Simulation summary

Within HSE06 ΔSCF on r2SCAN geometries, a metal with a share of the trapped electrons at interstitial H (charge -1; with two electrons trapped on metals) in amorphous InGaZnO4 (remark: not checked against measurements; a learned potential made the glass; without the cell's charged background, about 0.2 eV higher per unit of positive charge; some sites may ionize in a larger cell; some sites aren't minima in HSE06; most sites include a lasting rearrangement of the glass; most sites are probably less stable than at charge +1) is found to have a mean shift in In 3d core-electron binding energy (ΔCEBE) across the 14 sites whose first coordination shell is 5 O, measured from the In average in the defect-free film of -0.56 eV, a Zn 2p core-level shift (CLS) averaged over 23 Zn sites and referenced to the mean Zn binding energy in the defect-free film of -0.20 eV, a lowest Zn 2p binding energy shift among 23 Zn sites with respect to the Zn average in the defect-free film of -1.06 eV, a highest zinc 2p binding-energy shift among the 23 sites occupied by zinc, with that element's mean in the defect-free film taken as zero of 0.26 eV, a mean shift in Zn 2p core-electron binding energy (ΔCEBE) across the 19 sites whose first coordination shell is 3 O, measured from the Zn average in the defect-free film of -0.25 eV and a mean shift in Zn 2p core-electron binding energy (ΔCEBE) across the 3 sites whose first coordination shell is 4 O, measured from the Zn average in the defect-free film of -0.03 eV.